Calculated properties

crystal; symmetry; functional; result
LaY2Cu2; P4/mbm; r2SCAN meta-GGA; "5d-projected electron count per La site in the occupied bands 2.7; centroid of the occupied La 5d PDOS (EF = 0) -1.25 eV; 4f-projected electron count per La site in the occupied bands 0.1; centroid of the occupied La 4f PDOS (EF = 0) -0.89 eV; 4d-projected electron count per Y site in the occupied bands 2.0; centroid of the occupied Y 4d PDOS (EF = 0) -1.60 eV"
In2(C2O4)3·6H2O; P21/c, No. 14; r2SCAN+rVV10; "2p-projected electron count per C site in the occupied bands 1.8; VBM-referenced center of mass of the occupied C 2p partial DOS -6.04 eV; 2p-projected electron count per O site in the occupied bands 4.8; VBM-referenced center of mass of the occupied O 2p partial DOS -3.25 eV"
KLiNp2Se4; Cmcm, No. 63; r2SCAN+rVV10; "3p-projected electron count per K site in the occupied bands 6.0; VBM-referenced center of mass of the occupied K 3p partial DOS -14.37 eV; 6d-projected electron count per Np site in the occupied bands 1.9; 5f-projected electron count per Np site in the occupied bands 4.2; VBM-referenced center of mass of the occupied Np 5f partial DOS -0.82 eV; 4p-projected electron count per Se site in the occupied bands 4.7"
K3Y3PaS8; R-3m, No. 166; r2SCAN+rVV10; "3p-projected electron count per S site in the occupied bands 4.8; VBM-referenced center of mass of the occupied S 3p partial DOS -3.56 eV"
Ga7Sn; Fm-3m; r2SCAN meta-GGA; "5p-projected electron count per Sn site in the occupied bands 2.2; centroid of the occupied Sn 5p PDOS (EF = 0) -4.19 eV"
NpB4; P4/mbm; r2SCAN meta-GGA; "6d-projected electron count per Np site in the occupied bands 2.1; centroid of the occupied Np 6d PDOS (EF = 0) -4.34 eV; 5f-projected electron count per Np site in the occupied bands 4.1; centroid of the occupied Np 5f PDOS (EF = 0) -0.88 eV; 2p-projected electron count per B site in the occupied bands 2.3; centroid of the occupied B 2p PDOS (EF = 0) -5.06 eV"
Ba3BiAs; Cmmm, No. 65; r2SCAN+rVV10; "5p-projected electron count per Ba site in the occupied bands 6.0; centroid of the occupied Ba 5p PDOS (EF = 0) -14.07 eV; 6s-projected electron count per Bi site in the occupied bands 1.8; centroid of the occupied Bi 6s PDOS (EF = 0) -9.85 eV; 6p-projected electron count per Bi site in the occupied bands 4.9; centroid of the occupied Bi 6p PDOS (EF = 0) -1.34 eV"
Cs3NaZn2Cl8; P-3m1; r2SCAN+rVV10; "5p-projected electron count per Cs site in the occupied bands 6.0; VBM-referenced center of mass of the occupied Cs 5p partial DOS -5.92 eV; 3d-projected electron count per Zn site in the occupied bands 10; VBM-referenced center of mass of the occupied Zn 3d partial DOS -4.68 eV; 3p-projected electron count per Cl site in the occupied bands 5.7; VBM-referenced center of mass of the occupied Cl 3p partial DOS -1.06 eV"
CsBa(BH4)3; P21212; r2SCAN meta-GGA; "5p-projected electron count per Cs site in the occupied bands 6.0; VBM-referenced center of mass of the occupied Cs 5p partial DOS -5.63 eV; 5p-projected electron count per Ba site in the occupied bands 6.0; VBM-referenced center of mass of the occupied Ba 5p partial DOS -10.13 eV; 2p-projected electron count per B site in the occupied bands 2.9; VBM-referenced center of mass of the occupied B 2p partial DOS -0.65 eV"
KCuTiSeS2; P21/m, No. 11; r2SCAN meta-GGA; "3p-projected electron count per K site in the occupied bands 6.0; centroid of the occupied K 3p PDOS (EF = 0) -14.50 eV; 3d-projected electron count per Cu site in the occupied bands 9.7; centroid of the occupied Cu 3d PDOS (EF = 0) -2.88 eV; 3d-projected electron count per Ti site in the occupied bands 2.6; centroid of the occupied Ti 3d PDOS (EF = 0) -3.46 eV"
LaMg2Au2Sn2; R-3m, No. 166; r2SCAN meta-GGA; "5d-projected electron count per La site in the occupied bands 2.3; centroid of the occupied La 5d PDOS (EF = 0) -2.22 eV; 4f-projected electron count per La site in the occupied bands 0.2; centroid of the occupied La 4f PDOS (EF = 0) -1.36 eV; 5d-projected electron count per Au site in the occupied bands 9.7; centroid of the occupied Au 5d PDOS (EF = 0) -5.15 eV"
Nb12IrGa3; Pmmm, No. 47; r2SCAN meta-GGA; "4d-projected electron count per Nb site in the occupied bands 4.2; centroid of the occupied Nb 4d PDOS (EF = 0) -2.05 eV; 5d-projected electron count per Ir site in the occupied bands 7.7; centroid of the occupied Ir 5d PDOS (EF = 0) -3.65 eV; 4s-projected electron count per Ga site in the occupied bands 1.0; centroid of the occupied Ga 4s PDOS (EF = 0) -7.12 eV"
Ru2FeGa; Fm-3m, No. 225; r2SCAN meta-GGA; "4p-projected electron count per Ga site in the occupied bands 2.3; centroid of the occupied Ga 4p PDOS (EF = 0) -3.84 eV"
Sr2CoSbO6; P21/c; r2SCAN+U; "2p-projected electron count per O site in the occupied bands 5.2; VBM-referenced center of mass of the occupied O 2p partial DOS -2.13 eV"
VWCrMn; F-43m, No. 216; r2SCAN meta-GGA; "3d-projected electron count per V site in the occupied bands 3.8; centroid of the occupied V 3d PDOS (EF = 0) -2.33 eV; 5d-projected electron count per W site in the occupied bands 5.0; centroid of the occupied W 5d PDOS (EF = 0) -3.21 eV; 3d-projected electron count per Cr site in the occupied bands 5.2; centroid of the occupied Cr 3d PDOS (EF = 0) -2.27 eV"
gadolinium zirconate (Gd2Zr2O7); P21/c, No. 14; r2SCAN meta-GGA; "2p-projected electron count per O site in the occupied bands 4.9; VBM-referenced center of mass of the occupied O 2p partial DOS -1.91 eV"